Calculated properties

1. HfZrTiN3 (P3m1), neutral missing Ti atom (VTi), 24-atom cell, from the pure elements: GGA-PBE (remark: doubtful: it includes the strain energy of another functional's geometry) ΔE_f 3.07 eV
2. ScInGaN3 (P3m1), neutral native N interstitial (N_i), 24-atom cell, from the pure elements: GGA-PBE (remark: doubtful: it includes the strain energy of another functional's geometry) ΔE_f 3.82 eV
3. GeSi3C4 (P3m1), neutral missing Ge atom (VGe), 32-atom cell, from the pure elements: GGA-PBE ΔE_f 5.85 eV
4. cubic BAs (F-43m), neutral B vacancy, 54-atom cell, B-rich: GGA-PBE (remark: doubtful) ΔE_f 2.03 eV
5. Al2O3 (R3m), neutral missing O atom (VO) (site 1 of 3), 35-atom cell, O-rich: r²SCAN+D3(BJ)-ATM ΔE_f 6.23 eV
6. SnSi5C6 (Cm), neutral missing Si atom (VSi) (site 1 of 5), 36-atom cell, from the pure elements: LAK (remark: doubtful: it includes the strain energy of another functional's geometry) ΔE_f 7.16 eV
7. Ti2C (Fd-3m), neutral missing Ti atom (VTi), 24-atom cell, C-rich: GGA-PBE ΔE_f 3.82 eV
8. Th2Cu (I4/mcm), neutral native Cu interstitial (Cu_i), 24-atom cell, Th-rich: GGA-PBEsol ΔE_f 1.81 eV
9. Na6HgSb (P-6m2), neutral O interstitial, 24-atom cell, from the pure elements: MACE-MPA-0 (machine-learned potential) ΔE_f -3.94 eV
10. NbSe2, neutral missing Se atom (VSe) in a sheet, 36-atom cell, Se-rich: GGA-PBE ΔE_f 1.10 eV
11. Mg4SnSi3N8 (C2), neutral Sn on the Mg site (SnMg) (site 1 of 3), 32-atom cell, from the pure elements: PET-OMat-S (machine-learned potential) ΔE_f 3.94 eV
12. La5YO9 (R3), neutral O vacancy (site 5 of 5), 30-atom cell, from the pure elements: MACE-MPA-0 (machine-learned potential) ΔE_f 5.85 eV
13. PbGe3 (P-4m2), neutral missing Pb atom (VPb), 32-atom cell, Ge-rich: LDA ΔE_f 2.15 eV
14. PtPdSe2S2 (P21), neutral missing Pt atom (VPt), 24-atom cell, from the pure elements: MACE-MPA-0 (machine-learned potential) (remark: doubtful: it includes the strain energy of another functional's geometry) ΔE_f 1.40 eV
15. GdB6 (Pm-3m), neutral missing B atom (VB), 28-atom cell, B-rich: GGA-PBEsol ΔE_f 3.28 eV
16. TiN (I4/mmm), neutral N vacancy, under -4.5% of biaxial strain in the (001) plane, 32-atom cell, N-rich: LDA ΔE_f 3.04 eV